crystal & symmetry & case & method & remark & result \\
\hline
TlF & P4/nmm & - & r2SCAN+rVV10 & without LO-TO splitting & highest optical phonon frequency at Γ 229 1/cm \\
Ge3 Si5 & P$\bar{4}$m2, tetragonal & (110)-plane biaxial strain: +3.6% & PET-OMat-S (machine-learned potential) & - & average volume per atom 22.5 Å³/atom \\
Ge2 S1 Sn2 Te3 & R3m, rhombohedral & - & optB88-vdW & - & theoretical VBM–CBM gap 0.43 eV \\
CaInF6 & Fm-3m & - & GGA-PBEsol & - & Poisson's ratio (Hill) 0.381 \\